First-principles data

rev-vdW-DF2 gives MoOCl4 adsorbed on Mo(321) with an H precoverage of 10.8 nm⁻² (A = 1.11 nm²) (remark: it may split as it lands) a shortest bond between an Mo atom of the adsorbate and an Mo atom of the surface of 2.64 Å, a minimum adsorbate–surface Cl–Mo distance of 2.46 Å, a minimum adsorbate–surface O–Mo distance of 2.05 Å, a length of the longest Mo-Cl bond within the adsorbed species of 2.58 Å and a Mo–O bond distance in the adsorbate of 2.01 Å.

rev-vdW-DF2 gives Mo(HCl)NCl on β-Mo2N(001) with both Mo and N atoms in the terminating layer a shortest bond between an Mo atom of the adsorbate and an Mo atom of the surface of 2.62 Å, a minimum adsorbate–surface Cl–Mo distance of 2.53 Å, a minimum adsorbate–surface N–Mo distance of 1.97 Å, a length of the longest Mo-Cl bond within the adsorbed species of 2.78 Å, a Cl–H bond distance in the adsorbate of 1.30 Å and a Mo–N bond distance in the adsorbate of 1.79 Å.